Calculated properties

formula & space group & system & theory & result \\
\hline
Au$_5$Zn & P$\bar{6}$2m & uniaxial [0001] strain of -1% & TM & DOS within ~0.2 eV of E$_F$ 0.278 states/eV per atom \\
Nb & Im$\bar{3}$m & +1.8% shear deformation between [110] and [001] & vdW-DF-C09 & DOS within ~0.2 eV of E$_F$ 1.539 states/eV per atom; ⟨v$_F$⟩ 5.578 10⁵ m/s \\
InNbS$_3$ & P2$_1$/m & - & r2SCAN+D3(BJ) & DOS within ~0.2 eV of E$_F$ 0.200 states/eV per atom \\
Co2Ni2AgAl5 & P2/m & at 4 GPa & r2SCAN & DOS within ~0.2 eV of E$_F$ 0.458 states/eV per atom \\